First-principles data

Crystal  Space group  System  Method  Result
AgGa2HgO4  P-6m2  -  r2SCAN  density 8.417 g/cm³; mean distance to the nearest neighbour 2.059 Å; lattice constant a 2.998 Å; lattice constant c 12.97 Å; mean distance from Ga to its 6 nearest neighbours 2.001 Å
AlSiTa  Pmn21  periodic 2/2 multilayer  r2SCAN  mean distance from Si to its 12 nearest neighbours 2.814 Å
GePt4Si2SnSr2  P21/m  periodic 2/2 multilayer  r2SCAN  density 10.11 g/cm³; mean distance to the nearest neighbour 2.619 Å; lattice constant a 8.903 Å; lattice constant b 4.374 Å; lattice constant c 10.15 Å; β of the conventional cell 90.64 °
SiGeS2Se2  C2/m  1 + 1 superlattice  GLLB-SC  hole mass (harmonic mean over directions) 1.575 m_e